Calculations on C6Cl2As2S4 (space group P21/c, monoclinic) with r2SCAN+D3(BJ)-ATM yield a density of states within about 0.4 eV of the Fermi level of 0.086 states/eV per atom.